Simulation summary

- HfAuN (hafnium gold nitride) (No. 59), (100) face, 9.2-Å-thick slab: r²SCAN+SOC E_vac − EF 3.87 eV
- AgCu4Al2 (I4/mmm), (100) surface, 6.0 Å film: r²SCAN+D3(BJ)-ATM (remark: doubtful: the cells may differ in a second way, such as a distortion that only some of them made, so their differences needn't come from the stated change) E_vac − EF 4.03 eV
- intermetallic ZrRhPdAl (No. 119), (100) face, 8.3-Å-thick slab: r²SCAN+rVV10 E_vac − EF 4.00 eV
- intermetallic ZrAuCu (No. 107), (100) face, 8.5-Å-thick slab: hybrid DFT (HSE06) E_vac − EF 3.86 eV
- NiAuSnSb (nickel gold tin antimonide), thin (11-20)-oriented layer, thickness t ≈ 10 Å (ordered-cell indices), Ge substitution at the outermost Sn sites: rev-vdW-DF2 E_vac − EF 4.80 eV
- CaAlF6 (calcium aluminum fluoride) (No. 225), (001) face, 4.0-Å-thick slab: r²SCAN-L E_vac − EF 8.83 eV
- BaAg2GaSn (P4/nmm), (100) surface, 7.1 Å film: DFT (PBEsol) E_vac − EF 3.52 eV
- intermetallic Y2RhSn (No. 11), (010) face, 7.7-Å-thick slab: DFT (r2SCAN) E_vac − EF 3.36 eV